Simulation summary

α-krypton difluoride, (211) surface by r2SCAN+rVV10 -> surface energy γ 0.16 J m⁻²
Si2B2O7 (space group Pmn21) by HSE06 -> calculated smallest direct band-gap energy Eg,dir 8.33 eV